Calculated properties

| compound | symmetry | theory | result | experiment |
|---|---|---|---|---|
| MgCu2-type Pt₂Sr | - | the RPA on formation and cohesion (on r2SCAN's orbitals) | atomisation energy per atom within the random phase approximation (RPA) 5.12 eV atom⁻¹; RPA-calculated E_form -0.894 eV atom⁻¹ | - |
| rhombohedral O₂Ti₃ | R-3c, #167 | the RPA on formation and cohesion (on r2SCAN's orbitals) | atomisation energy per atom within the random phase approximation (RPA) 5.92 eV atom⁻¹ | - |
| trigonal Ag₂Pd | P-3m1, #164 | the RPA on formation and cohesion (on r2SCAN's orbitals) | atomisation energy per atom within the random phase approximation (RPA) 3.05 eV atom⁻¹; RPA-calculated E_form -0.03 eV atom⁻¹ | - |
| cubic BaF₂ | - | the RPA on formation and cohesion (on r2SCAN's orbitals) | atomisation energy per atom within the random phase approximation (RPA) 5.21 eV atom⁻¹; RPA-calculated E_form -4.13 eV atom⁻¹ | cohesive energy 5.31 eV per atom (heats of formation), formation enthalpy -1209 kJ/mol (298 K) |